## SrMgCu2 (space group P4/mmm)
PET-OMat-S (machine-learned potential) results
incompressibility: 43 GPa

## SnPbSb2O4ICl (space group Cm), 2/2 superlattice
MACE-MPA-0 (machine-learned potential) results
incompressibility: 34 GPa

## AgAu (space group Pmma), 1/1 superlattice
SevenNet-l3i5 (machine-learned potential) results
incompressibility: 112 GPa

## In2AsP (space group P4/nmm), 2 + 2 superlattice
DFT (r2SCAN) results
incompressibility: 76 GPa

## Al2Ga2Se3STe2 (space group Pm), 2/2 superlattice
SevenNet-l3i5 (machine-learned potential) results
incompressibility: 23 GPa

## ScHf2P (space group Cmcm)
SevenNet-l3i5 (machine-learned potential) results
incompressibility: 112 GPa

## PtSnO (space group Pca2_1)
MACE-MPA-0 (machine-learned potential) results
incompressibility: 122 GPa

## Mn2Co4AlGe (space group P4/nmm), 2/2 superlattice
PET-OMat-S (machine-learned potential) results
incompressibility: 212 GPa

## Fe3Co3Pt2 (space group Pmm2), 1/1 superlattice
PET-OMat-S (machine-learned potential) results
incompressibility: 194 GPa

## CoCuPtAl2 (space group Pmn2_1), 2/2 superlattice
PET-OMat-S (machine-learned potential) results
incompressibility: 147 GPa

## Al2S2Te (space group I4_1md)
DFT (PBEsol) results
incompressibility: 28 GPa

## MnIrPt2 (space group P4/mmm)
DFT (PBEsol) results
remark: not the ground state
incompressibility: 277 GPa

## Y2AuZn (space group Pmma)
MACE-MPA-0 (machine-learned potential) results
incompressibility: 68 GPa

## Cu6InSn (space group P4/nmm), 2/2 superlattice
DFT (PBEsol) results
incompressibility: 133 GPa

## ZrTaV4 (space group F-43m), 1 + 1 superlattice
vdW-DF3-opt1 results
incompressibility: 180 GPa

## YScN2 (space group P4/nmm), 2/2 superlattice
PET-OMat-S (machine-learned potential) results
incompressibility: 167 GPa